Calculated properties

Task: estimate the HSE06 + Boltzmann transport with a constant mean free path result for ThSi2-type yttrium disilicide (r2SCAN lattice parameters and atomic positions) (remark: the same calculation in r2SCAN missed its lab check).
Answer: apparent carrier density from the size of the mean Hall coefficient at 295 K 3.06 ×10²² cm⁻³ and Hall mobility at 295 K per nm of mean free path 1.62 cm²/(V s)

Q: What does HSE06 + Boltzmann transport with a constant mean free path give for hexagonal B$_{2}$LaRh$_{3}$ in P6/mmm (r2SCAN lattice parameters and atomic positions) (remark: the same calculation in r2SCAN missed its lab check; so anisotropic that a polycrystal's value can lie far from the mean)?
A: The apparent carrier density from the size of the mean Hall coefficient at 295 K is 1.37 ×10²² cm⁻³ and the Hall mobility at 295 K per nm of mean free path is 4.13 cm²/(V s).

Q: What does HSE06 + Boltzmann transport with a constant mean free path give for Au3In2 in P-3m1 (r2SCAN structure) (remark: the same calculation in r2SCAN missed its lab check; the lattice has imaginary phonons at 295 K in one or more functionals)?
A: The apparent carrier density from the size of the mean Hall coefficient at 295 K is 6.81 ×10²² cm⁻³ and the Hall mobility at 295 K per nm of mean free path is 0.690 cm²/(V s).

Q: What does r2SCAN + Boltzmann transport with a constant mean free path give for C15 NaPt2 in Fd-3m (r2SCAN structure) (remark: this method missed its lab check)?
A: The apparent carrier density from the size of the mean Hall coefficient at 295 K is 3.49 ×10²² cm⁻³ and the Hall mobility at 295 K per nm of mean free path is 1.37 cm²/(V s).

Task: estimate the r2SCAN + Boltzmann transport with a constant mean free path result for tetragonal Ga$_{3}$Rh in P4$_{2}$/mnm (r2SCAN lattice parameters and atomic positions) (remark: this method missed its lab check; the bands' parts of the mean Hall coefficient nearly cancel, so unequal scattering could change even its sign).
Answer: apparent carrier density from the size of the mean Hall coefficient at 295 K 1.85 ×10²² cm⁻³ and Hall mobility at 295 K per nm of mean free path 0.563 cm²/(V s)

Task: estimate the LAK + Boltzmann transport with a constant mean free path result for SrNi2Sb2 in I4/mmm (r2SCAN structure) (remark: the same calculation in r2SCAN missed its lab check).
Answer: apparent carrier density from the size of the mean Hall coefficient at 295 K 4.62 ×10²² cm⁻³ and Hall mobility at 295 K per nm of mean free path 0.936 cm²/(V s)

Q: What does r2SCAN + SOC + Boltzmann transport with a constant mean free path give for orthorhombic Ge$_{4}$Lu$_{3}$ in Cmcm (r2SCAN-optimized geometry with lattice parameters a < b < c) (remark: the same calculation in r2SCAN missed its lab check)?
A: The apparent carrier density from the size of the mean Hall coefficient at 295 K is 1.04 ×10²² cm⁻³ and the Hall mobility at 295 K per nm of mean free path is 2.23 cm²/(V s).

Q: What does LAK + Boltzmann transport with a constant mean free path give for orthorhombic La$_{3}$Os in Pnma (after r2SCAN structural relaxation, unit cell with c < a < b) (remark: the same calculation in r2SCAN missed its lab check)?
A: The apparent carrier density from the size of the mean Hall coefficient at 295 K is 9.84 ×10²² cm⁻³ and the Hall mobility at 295 K per nm of mean free path is 0.181 cm²/(V s).

Q: What does r2SCAN + Boltzmann transport with a constant mean free path give for orthorhombic LaMg$_{2}$Ni in Cmcm (r²SCAN geometry, a < c < b setting) (remark: this method missed its lab check; so anisotropic that a polycrystal's value can lie far from the mean)?
A: The apparent carrier density from the size of the mean Hall coefficient at 295 K is 2.56 ×10²² cm⁻³ and the Hall mobility at 295 K per nm of mean free path is 1.24 cm²/(V s).

Q: What does LAK + Boltzmann transport with a constant mean free path give for rock-salt lanthanum monoselenide in Fm-3m (r2SCAN lattice parameters and atomic positions) (remark: the same calculation in r2SCAN missed its lab check; without dispersion, so weakly bound layers or chains may lie too far apart)?
A: The apparent carrier density from the size of the mean Hall coefficient at 295 K is 2.26 ×10²² cm⁻³ and the Hall mobility at 295 K per nm of mean free path is 2.24 cm²/(V s).

Q: What does HSE06 + Boltzmann transport with a constant mean free path give for trigonal Cu$_{2}$LiP$_{2}$Y in P-3m1 (r2SCAN lattice parameters and atomic positions) (remark: the same calculation in r2SCAN missed its lab check; its Fermi surface is small, so slight doping could change this greatly)?
A: The apparent carrier density from the size of the mean Hall coefficient at 295 K is 0.155 ×10²² cm⁻³ and the Hall mobility at 295 K per nm of mean free path is 2.61 cm²/(V s).

Q: What does r2SCAN + Boltzmann transport with a constant mean free path give for cubic Laves phase Al2Lu in Fd-3m (r2SCAN structure) (remark: this method missed its lab check)?
A: The apparent carrier density from the size of the mean Hall coefficient at 295 K is 2.13 ×10²² cm⁻³ and the Hall mobility at 295 K per nm of mean free path is 2.08 cm²/(V s).

Q: What does LAK + Boltzmann transport with a constant mean free path give for cubic SrTl in Pm-3m (r2SCAN lattice parameters and atomic positions) (remark: the same calculation in r2SCAN missed its lab check)?
A: The apparent carrier density from the size of the mean Hall coefficient at 295 K is 9.41 ×10²² cm⁻³ and the Hall mobility at 295 K per nm of mean free path is 0.488 cm²/(V s).

Task: estimate the HSE06 + Boltzmann transport with a constant mean free path result for tetragonal CuTi$_{2}$ in I4/mmm (r2SCAN lattice parameters and atomic positions) (remark: the same calculation in r2SCAN missed its lab check).
Answer: apparent carrier density from the size of the mean Hall coefficient at 295 K 1.35 ×10²² cm⁻³ and Hall mobility at 295 K per nm of mean free path 2.55 cm²/(V s)

Q: What does r2SCAN + SOC + Boltzmann transport with a constant mean free path give for orthorhombic Bi$_{3}$Sr$_{2}$ in Pnna (crystal structure from r²SCAN, lattice constants ordered c < b < a) (remark: the same calculation in r2SCAN missed its lab check; without dispersion, so weakly bound layers or chains may lie too far apart; so anisotropic that a polycrystal's value can lie far from the mean)?
A: The apparent carrier density from the size of the mean Hall coefficient at 295 K is 0.561 ×10²² cm⁻³ and the Hall mobility at 295 K per nm of mean free path is 2.31 cm²/(V s).

Q: What does r2SCAN + SOC + Boltzmann transport with a constant mean free path give for orthorhombic AuCaIn$_{2}$ in Cmcm (r²SCAN geometry, a < c < b setting) (remark: the same calculation in r2SCAN missed its lab check)?
A: The apparent carrier density from the size of the mean Hall coefficient at 295 K is 8.42 ×10²² cm⁻³ and the Hall mobility at 295 K per nm of mean free path is 0.352 cm²/(V s).

Q: What does r2SCAN + SOC + Boltzmann transport with a constant mean free path give for orthorhombic Mo$_{2}$Ni$_{6}$P$_{3}$ in Pmmn (r²SCAN geometry, a < c < b setting) (remark: the same calculation in r2SCAN missed its lab check)?
A: The apparent carrier density from the size of the mean Hall coefficient at 295 K is 1.18 ×10²² cm⁻³ and the Hall mobility at 295 K per nm of mean free path is 2.32 cm²/(V s).

Q: What does r2SCAN + SOC + Boltzmann transport with a constant mean free path give for cubic AlAu$_{2}$Ti in Fm-3m (r2SCAN lattice parameters and atomic positions) (remark: the same calculation in r2SCAN missed its lab check; the lattice has imaginary phonons at 295 K in one or more functionals)?
A: The apparent carrier density from the size of the mean Hall coefficient at 295 K is 1.61 ×10²² cm⁻³ and the Hall mobility at 295 K per nm of mean free path is 2.86 cm²/(V s).

Q: What does HSE06 + Boltzmann transport with a constant mean free path give for rhombohedral Ga$_{7}$Rb in R-3m (r2SCAN lattice parameters and atomic positions) (remark: the same calculation in r2SCAN missed its lab check; so anisotropic that a polycrystal's value can lie far from the mean)?
A: The apparent carrier density from the size of the mean Hall coefficient at 295 K is 0.129 ×10²² cm⁻³ and the Hall mobility at 295 K per nm of mean free path is 9.61 cm²/(V s).

Q: What does LAK + Boltzmann transport with a constant mean free path give for orthorhombic scandium digermanide in Cmcm (after r2SCAN structural relaxation, unit cell with c < a < b) (remark: the same calculation in r2SCAN missed its lab check; so anisotropic that a polycrystal's value can lie far from the mean)?
A: The apparent carrier density from the size of the mean Hall coefficient at 295 K is 2.95 ×10²² cm⁻³ and the Hall mobility at 295 K per nm of mean free path is 1.64 cm²/(V s).

Q: What does r2SCAN + SOC + Boltzmann transport with a constant mean free path give for HfSb2 in P4/nmm (r2SCAN structure) (remark: the same calculation in r2SCAN missed its lab check; may not be converged; so anisotropic that a polycrystal's value can lie far from the mean)?
A: The apparent carrier density from the size of the mean Hall coefficient at 295 K is 4.20 ×10²² cm⁻³ and the Hall mobility at 295 K per nm of mean free path is 0.708 cm²/(V s).

Q: What does PBEsol + Boltzmann transport with a constant mean free path give for monoclinic CIY in C2/m (r2SCAN-optimized geometry with lattice parameters b < a < c) (remark: the same calculation in r2SCAN missed its lab check; without dispersion, so weakly bound layers or chains may lie too far apart; so anisotropic that a polycrystal's value can lie far from the mean; numerically unsure, as it hardly conducts in one direction)?
A: The apparent carrier density from the size of the mean Hall coefficient at 295 K is 0.242 ×10²² cm⁻³.

Task: estimate the PBEsol + Boltzmann transport with a constant mean free path result for Mg2Ni3Si in R-3m (r2SCAN structure) (remark: the same calculation in r2SCAN missed its lab check; so anisotropic that a polycrystal's value can lie far from the mean).
Answer: apparent carrier density from the size of the mean Hall coefficient at 295 K 2.20 ×10²² cm⁻³ and Hall mobility at 295 K per nm of mean free path 1.69 cm²/(V s)

Q: What does LAK + Boltzmann transport with a constant mean free path give for tetragonal AsGaPd$_{5}$ in P4/mmm (r2SCAN lattice parameters and atomic positions) (remark: the same calculation in r2SCAN missed its lab check)?
A: The apparent carrier density from the size of the mean Hall coefficient at 295 K is 2.02 ×10²² cm⁻³ and the Hall mobility at 295 K per nm of mean free path is 0.900 cm²/(V s).